Computed values

With RPBE, we obtain for monoclinic AgRhTe₄ (silver rhodium telluride) (P2₁/c, no. 14) (slab: large) a DFT-RPBE adsorption energy of OH relative to that of OOH of -3.125 eV.